Calculated properties

BaSrBiF2 (I4mm) / r2SCAN+rVV10 / formation enthalpy -2.97 eV/atom
Ba4CeRh3O12 (C2/m, no. 12) / DFT-r2SCAN / Fermi-level density of states 0.31 per eV per atom